{"compound": "amorphous form of InGaZnO4", "system": "In atom (bonded to 5 O at 2.05 to 2.30 Å), melt-quench model no. 4, without defects", "method": "r2SCAN with semicore states", "remark": "such values missed their lab check, which had only other elements; a learned potential made the glass; the sign means little, as η is near 1", "¹¹⁵In quadrupolar coupling constant C_Q [MHz]": 269}